RbBrCl2 (R-3m) / r2SCAN / elastic constant C13: 5.38 GPa / elastic constant C33: 37.93 GPa / elastic constant C44: 6.12 GPa / Poisson's ratio (Hill average): 0.304 / longitudinal speed of sound in a polycrystal: 2.644 km/s / transverse speed of sound in a polycrystal: 1.404 km/s
TiMo2RuN4 (P-3m1, trigonal) / r2SCAN / volume: 9.9 Å³/atom
LaSn2 (P-3m1, trigonal), at the lattice parameters of SrSn2 / SG4 / resistivity times mean free path, ρλ (in the basal plane): 11.49 10⁻¹⁶ Ω m² / resistivity times mean free path, ρλ (along c): 13.45 10⁻¹⁶ Ω m²
Ta2MoCN2 (Ama2) / r2SCAN-L / density of states within about 0.4 eV of the Fermi level: 0.218 states/eV per atom
Y3Co2Ga (P4/mmm), -1.5% biaxial strain in the (001) plane / HLE17 / calculated band gap: 0.00 eV
Y2HfInN (P4/mmm, tetragonal) / SevenNet-0 (machine-learned potential) (remark: without LO-TO splitting) / highest zone-center phonon: 333 cm-1
Sr2CaBN3 (P4/mmm, tetragonal) / r2SCAN (remark: without LO-TO splitting) / highest zone-center phonon: 1709 cm-1
CsAlSbH (R3m) / PBEsol / static dielectric constant: 9.7
Sc3TaO7 (C2221) / PBEsol / volume: 11.5 Å³/atom
Mo2PdTe3Se3 (R3) / HSE06 / magnetic moment: 0.44 μB/atom
Ga3SbS3 (Cm, monoclinic) / HSE06 / calculated band gap: 0.81 eV
AlN, uniaxial [0001] strain of +1%, laterally clamped / revTPSS / calculated band gap: 4.07 eV [lab value: unstrained AlN (2H, P63mc): band gap 6.2 eV (300 K)]
Pd2InHf (Cmmm, orthorhombic) / HSE06 / density of states within about 0.4 eV of the Fermi level: 0.357 states/eV per atom
SnHg4Se5 (I-4, tetragonal) / MACE-MPA-0 (machine-learned potential) / formation energy: -0.20 eV/atom
K3Al2GaSb3H3 (Cm, monoclinic) / r2SCAN+D4 / mean electronic relative permittivity: 6.548 / long-wavelength refractive index (mean over directions): 2.559
B2AsN (P-4m2, tetragonal) / MACE-MPA-0 (machine-learned potential) (remark: doubtful: it relaxed to a cell whose proportions differ from the given one's by over 8%) / volume: 9.7 Å³/atom
MoPt2-type VPt2 / PBEsol / lowest optical phonon at the zone centre (negative if imaginary): 109.9 cm⁻¹
C2Br4S2 (P21/c, monoclinic) / mBEEF (remark: doubtful) / hole mass (harmonic mean over directions): 2.811 m_e
Cd2Zn2Se3Te (C2, monoclinic) / r2SCAN / transverse speed of sound in a polycrystal: 1.935 km/s / elastic Debye temperature: 215.2 K
Zn4SSe2Te (P-4m2, tetragonal) / PET-OMat-S (machine-learned potential) / formation energy: -0.65 eV/atom
Mg4Bi6O13 (Amm2, orthorhombic) / PBEsol / shear modulus (Hill average): 29.60 GPa / Young's modulus (Hill average): 77.86 GPa / Poisson's ratio (Hill average): 0.315 / longitudinal speed of sound in a polycrystal: 3.854 km/s / transverse speed of sound in a polycrystal: 2.003 km/s
K2Na2PbO4 (C2/m, monoclinic) / PBEsol / elastic Debye temperature: 315.2 K
VMnCd (I4mm, tetragonal) / PBEsol / calculated band gap: 0.00 eV
Nb2WO8 (Cm, monoclinic) / PBEsol (remark: doubtful: two programs disagree under PBEsol) / hole mass (harmonic mean over directions): 2.118 m_e